Calculated properties

Q: What does r²SCAN+D3(BJ) give for ScTaO₄ (scandium tantalate) (P2/m) (remark: doubtful)?
A: The hole eff. mass (directional harmonic avg.) is 2.341 m₀.

Q: What does PBEsol give for Li₄SnPbI₈ (P1̄) (remark: doubtful)?
A: The hole eff. mass (directional harmonic avg.) is 0.549 m₀.

Q: What does HSE06 give for Ba8Sb3AsH4 (I4mm)?
A: The hole eff. mass (directional harmonic avg.) is 0.391 m₀ and the enthalpy of mixing ΔH_mix from the P4/nmm end members Ba₂SbH and Ba₂AsH is 5.154 meV/atom.

Task: estimate the r2SCAN result for KYSiSe₂S₂ (P2₁).
Answer: hole eff. mass (directional harmonic avg.) 1.621 m₀ and enthalpy of mixing ΔH_mix from the P21 end members KYSiS₄ and KYSiSe₄ 3.271 meV/atom

Task: estimate the r2SCAN result for Hf3ZrSe4H8 (R3m).
Answer: hole eff. mass (directional harmonic avg.) 1.152 m₀ and enthalpy of mixing ΔH_mix from the R3m end members HfSeH₂ and ZrSeH₂ -0.375 meV/atom

Q: What does LDA give for InGa3Te2Se2 (Cm)?
A: The hole eff. mass (directional harmonic avg.) is 0.249 m₀.

Q: What does rVV10 give for a sheet of WMoSeTe3 (Pmn21) (2 layers) (remark: doubtful)?
A: The hole eff. mass (directional harmonic avg.) is 0.606 m₀.

Q: What does TM give for Cd₄ZnS₄Te (Imm2) (remark: doubtful)?
A: The hole eff. mass (directional harmonic avg.) is 0.556 m₀.